crystal  space group  method  valence-band spin splitting [meV]  valence-band linear Rashba/Dresselhaus spin-splitting coefficient [eV Å]  spin-orbit-induced spin splitting in the conduction band [meV]  SOC-induced spin-splitting parameter α (conduction band) [eV Å]
C12H12CdI2N2  C2/c  r2SCAN+SOC  0.00  0.00  0.00  0.00
Rb3Ca2Br3Cl4  Immm  r2SCAN+SOC  0.00  0.00  0.00  0.00